the learned potential PET-MAD, at its own relaxed structure and not DFT's predicts that SnSrLi<sub>8</sub> [#166] has a volume in a learned potential, at its own relaxed structure of 22.85 Å³ per atom, a formation energy in a learned potential, at its own relaxed structures of -0.158 eV per atom and an energy above rivals in a learned potential, at its own relaxed structures of 65 meV per atom. the learned potential PET-MAD, at its own relaxed structure and not DFT's gives AlTh<sub>3</sub>Si<sub>3</sub>H<sub>2</sub> [#189] a volume in a learned potential, at its own relaxed structure of 20.20 Å³ per atom, a formation energy in a learned potential, at its own relaxed structures of -0.608 eV per atom and an energy above rivals in a learned potential, at its own relaxed structures of 111 meV per atom. the learned potential PET-MAD, at its own relaxed structure and not DFT's gives Ag<sub>4</sub>Ba<sub>3</sub>Ge<sub>5</sub> [#119] a volume in a learned potential, at its own relaxed structure of 24.98 Å³ per atom, a formation energy in a learned potential, at its own relaxed structures of -0.222 eV per atom and an energy above rivals in a learned potential, at its own relaxed structures of 255 meV per atom. the learned potential PET-MAD, at its own relaxed structure and not DFT's predicts that PbTh<sub>2</sub> [#140] has a volume in a learned potential, at its own relaxed structure of 31.50 Å³ per atom, a formation energy in a learned potential, at its own relaxed structures of -0.408 eV per atom and an energy above rivals in a learned potential, at its own relaxed structures of 15 meV per atom. the learned potential PET-MAD, at its own relaxed structure and not DFT's gives PaTh<sub>2</sub>N<sub>3</sub>H<sub>3</sub> [#189] a volume in a learned potential, at its own relaxed structure of 12.13 Å³ per atom, a formation energy in a learned potential, at its own relaxed structures of -1.392 eV per atom and an energy above rivals in a learned potential, at its own relaxed structures of 82 meV per atom. the learned potential PET-MAD, at its own relaxed structure and not DFT's gives RhTa<sub>2</sub>Si<sub>2</sub> [#12] a volume in a learned potential, at its own relaxed structure of 14.96 Å³ per atom, a formation energy in a learned potential, at its own relaxed structures of -0.688 eV per atom and an energy above rivals in a learned potential, at its own relaxed structures of 73 meV per atom. the learned potential PET-MAD, at its own relaxed structure and not DFT's predicts that ZrNaKTe<sub>3</sub> [#11] has a volume in a learned potential, at its own relaxed structure of 37.17 Å³ per atom, a formation energy in a learned potential, at its own relaxed structures of -1.155 eV per atom and an energy above rivals in a learned potential, at its own relaxed structures of 45 meV per atom. the learned potential PET-MAD, at its own relaxed structure and not DFT's gives Bi<sub>4</sub>PdLaNa<sub>2</sub> [#129] a volume in a learned potential, at its own relaxed structure of 27.62 Å³ per atom, a formation energy in a learned potential, at its own relaxed structures of -0.603 eV per atom and an energy above rivals in a learned potential, at its own relaxed structures of 5 meV per atom. the learned potential PET-MAD, at its own relaxed structure and not DFT's gives Al<sub>3</sub>Be<sub>2</sub>RuTh<sub>3</sub> [#189] a volume in a learned potential, at its own relaxed structure of 19.55 Å³ per atom, a formation energy in a learned potential, at its own relaxed structures of -0.428 eV per atom and an energy above rivals in a learned potential, at its own relaxed structures of 34 meV per atom. the learned potential PET-MAD, at its own relaxed structure and not DFT's predicts that Mo<sub>3</sub>Na<sub>2</sub>Te<sub>3</sub> [#187] has a volume in a learned potential, at its own relaxed structure of 25.11 Å³ per atom, a formation energy in a learned potential, at its own relaxed structures of -0.545 eV per atom and an energy above rivals in a learned potential, at its own relaxed structures of 71 meV per atom. the learned potential PET-MAD, at its own relaxed structure and not DFT's gives ReCaH<sub>8</sub> [#8] a volume in a learned potential, at its own relaxed structure of 8.13 Å³ per atom, a formation energy in a learned potential, at its own relaxed structures of -0.226 eV per atom and an energy above rivals in a learned potential, at its own relaxed structures of 54 meV per atom. the learned potential PET-MAD, at its own relaxed structure and not DFT's predicts that ZrC2N4 [P2/m] has a volume in a learned potential, at its own relaxed structure of 17.44 Å³ per atom, a formation energy in a learned potential, at its own relaxed structures of -0.523 eV per atom and an energy above rivals in a learned potential, at its own relaxed structures of 91 meV per atom. the learned potential PET-MAD, at its own relaxed structure and not DFT's predicts that In<sub>7</sub>Cd<sub>2</sub>Rb<sub>4</sub>As<sub>3</sub> [#99] has a volume in a learned potential, at its own relaxed structure of 30.12 Å³ per atom, a formation energy in a learned potential, at its own relaxed structures of -0.369 eV per atom and an energy above rivals in a learned potential, at its own relaxed structures of 35 meV per atom. the learned potential PET-MAD, at its own relaxed structure and not DFT's gives CdAu<sub>2</sub>Nb<sub>5</sub> [#123] a volume in a learned potential, at its own relaxed structure of 18.23 Å³ per atom, a formation energy in a learned potential, at its own relaxed structures of -0.107 eV per atom and an energy above rivals in a learned potential, at its own relaxed structures of 21 meV per atom. the learned potential PET-MAD, at its own relaxed structure and not DFT's gives PbAc [#225] a volume in a learned potential, at its own relaxed structure of 40.91 Å³ per atom, a formation energy in a learned potential, at its own relaxed structures of -0.577 eV per atom and an energy above rivals in a learned potential, at its own relaxed structures of 134 meV per atom. the learned potential PET-MAD, at its own relaxed structure and not DFT's predicts that Mo<sub>3</sub>K<sub>2</sub>Te<sub>3</sub> [#187] has a volume in a learned potential, at its own relaxed structure of 28.56 Å³ per atom, a formation energy in a learned potential, at its own relaxed structures of -0.624 eV per atom and an energy above rivals in a learned potential, at its own relaxed structures of 79 meV per atom. the learned potential PET-MAD, at its own relaxed structure and not DFT's gives PdTeSe [#198] a volume in a learned potential, at its own relaxed structure of 22.96 Å³ per atom, a formation energy in a learned potential, at its own relaxed structures of -0.295 eV per atom and an energy above rivals in a learned potential, at its own relaxed structures of 46 meV per atom. the learned potential PET-MAD, at its own relaxed structure and not DFT's predicts that Pt<sub>2</sub>SrLi<sub>6</sub> [#191] has a volume in a learned potential, at its own relaxed structure of 17.60 Å³ per atom, a formation energy in a learned potential, at its own relaxed structures of -0.357 eV per atom and an energy above rivals in a learned potential, at its own relaxed structures of 73 meV per atom. the learned potential PET-MAD, at its own relaxed structure and not DFT's predicts that Sn<sub>2</sub>SbI<sub>2</sub> [#164] has a volume in a learned potential, at its own relaxed structure of 36.50 Å³ per atom, a formation energy in a learned potential, at its own relaxed structures of -0.225 eV per atom and an energy above rivals in a learned potential, at its own relaxed structures of 94 meV per atom. the learned potential PET-MAD, at its own relaxed structure and not DFT's gives Sc3PbO [Pm-3m] a volume in a learned potential, at its own relaxed structure of 17.78 Å³ per atom, a formation energy in a learned potential, at its own relaxed structures of -1.530 eV per atom and an energy above rivals in a learned potential, at its own relaxed structures of 90 meV per atom. the learned potential PET-MAD, at its own relaxed structure and not DFT's gives Rh<sub>2</sub>SrP<sub>4</sub> [#139] a volume in a learned potential, at its own relaxed structure of 18.43 Å³ per atom, a formation energy in a learned potential, at its own relaxed structures of -0.865 eV per atom and an energy above rivals in a learned potential, at its own relaxed structures of 63 meV per atom. the learned potential PET-MAD, at its own relaxed structure and not DFT's predicts that Bi<sub>2</sub>Pd<sub>2</sub>Sb [#160] has a volume in a learned potential, at its own relaxed structure of 24.37 Å³ per atom, a formation energy in a learned potential, at its own relaxed structures of -0.261 eV per atom and an energy above rivals in a learned potential, at its own relaxed structures of 36 meV per atom. the learned potential PET-MAD, at its own relaxed structure and not DFT's gives Pt<sub>2</sub>Li<sub>5</sub>P<sub>2</sub> [#166] a volume in a learned potential, at its own relaxed structure of 13.76 Å³ per atom, a formation energy in a learned potential, at its own relaxed structures of -0.765 eV per atom and an energy above rivals in a learned potential, at its own relaxed structures of 36 meV per atom.